First-principles data

LDA run on PbHgTe2 in R3m, +3.6% biaxial strain in the (0001) plane finished: calculated minimum direct energy gap = 0.757 eV